First-principles data

MgTi11Si8 (P4/m)
functional: PBEsol
remark: doubtful: it includes the strain energy of another functional's geometry
ΔEf: -0.8 eV per atom

L10 TiGa (P4/mmm), +1.2% biaxial strain in the (001) plane
functional: PBEsol
V/N: 15 A^3/atom

Mo1 N4 Zr3 (#65), pressurized to 6 GPa
functional: PBEsol
DOS near EF (about ±0.2 eV): 0.312 states/eV per atom

As5 Ga7 P1 Sb1 (#160)
functional: GFN1-xTB (tight binding)
remark: without LO-TO splitting
maximum zone-center phonon frequency (no LO-TO splitting): 316 cm-1

Nb1 Se2 Te2 Y1 (#187)
functional: PBE+D3(BJ)
V/N: 25 A^3/atom

C, isolated sheet, biaxially strained in plane by +1.5%
functional: PBE
strain energy per atom: 14.73 meV per atom
average in-plane stress σ2D (+ tensile, − compressive): 5.761 N/m

Al2 Lu1 O6 Sc1 (#146)
functional: PBEsol
ΔEf: -3.4 eV per atom

Co2 Fe3 Ni7 (#115)
functional: MEAM (force field)
bulk modulus B0: 193 GPa

C1 Nb1 (#187)
functional: PBE
ρ: 7.495 g/cm^3
average nearest-neighbour interatomic distance: 2.276 Å
lattice parameter along the a axis: 3.054 Å
unit cell dimension c: 2.878 Å
average C-site bond length (6 nearest neighbors): 2.276 Å
observed: C1 Nb1 (face-centred cubic, Fm-3m): density = 7.8 g/cm³

Ir1 Ni1 Si1 (#216)
functional: LDA
DOS near EF (about ±0.2 eV): 0.875 states/eV per atom
mean Fermi velocity ⟨vF⟩: 3.444 10⁵ m/s

Fe6 Ni1 Pd1 (#123)
functional: PET-OMat-S (machine-learned potential)
remark: doubtful: it relaxed to a cell whose proportions differ from the given one's by over 8%
stiffness matrix element C44: 96.53 GPa
ν_VRH: 0.369
polycrystalline longitudinal sound velocity: 4.855 km s⁻¹
polycrystalline transverse sound velocity: 2.212 km s⁻¹
Debye temperature ΘD from the average sound velocity: 322.3 K

Ge1 Mg1 O2 (#99)
functional: rev-vdW-DF2
effective mass of electrons: 0.57 m_e

Ca1 In1 P2 Rb1 (#115)
functional: PBEsol
lattice parameter along the a axis: 4.621 Å
unit cell dimension c: 7.791 Å
ρ: 3.018 g/cm^3
average nearest-neighbour interatomic distance: 2.855 Å
shortest bond length from P to its first coordination sphere: 2.727 Å
longest P–neighbour distance in the first coordination sphere: 2.727 Å

Ge1 S1 Se7 Zr3, isolated sheet
functional: PW91
remark: doubtful
VBM depth below vacuum: 5.9 eV

Co1 Ni2 Pd3 (#38)
functional: RPBE
magnetic moment: 0.7 μ_B/atom

ordered TiSi0.5Ge0.5 (#10), -3.6% axial strain in the [100] direction
functional: PBE
remark: doubtful
mean Fermi velocity ⟨vF⟩: 3.469 10⁵ m/s

ordered Cd0.5Zn0.5Se (#156)
functional: PBE
remark: doubtful: it includes the strain energy of another functional's geometry
ΔE relative to P-4m2: 14.12 meV per atom

Co1 Ni1 Ru1 Si6 (#156)
functional: LDA
lattice parameter along the a axis: 3.795 Å
unit cell dimension c: 9.458 Å
ρ: 5.450 g/cm^3
average nearest-neighbour interatomic distance: 2.298 Å
shortest bond length from Ru to its first coordination sphere: 2.361 Å
longest Ru–neighbour distance in the first coordination sphere: 2.481 Å

ordered In0.5Ga0.5P (#115), at the lattice parameters of InGaAs2
functional: r²SCANh
computed band gap Eg: 1.2 eV
observed: unstrained In0.5Ga0.5P (alloy, F-43m): band gap = 1.9 eV (298 K, direct, random alloy (disordered Ga/In))

La1 O3 Y1 (#8), (001) biaxial strain, ε = -1%
functional: LDA
lattice parameter along the a axis: 14.24 Å
b-axis length: 3.506 Å
unit cell dimension c: 8.859 Å
ρ: 6.326 g/cm^3
average nearest-neighbour interatomic distance: 2.249 Å
shortest bond length from O to its first coordination sphere: 2.180 Å

VPtTe4 (P2/m), -0.8% uniaxial strain along [100]
functional: PBE+D3(BJ)
V/N: 24 A^3/atom

Hg1 Pb1 S2 (#115)
functional: LDA
effective mass of electrons: 0.24 m_e

Cu1 Mg1 O2 (#187)
functional: PBE
V/N: 11 A^3/atom

Ag3 In8 Ni1 (#5), -1% axial strain in the [001] direction
functional: PBEsol
strain energy per atom: 0.298 meV per atom
longitudinal stress in uniaxial tension (+) or compression (−): -0.358 GPa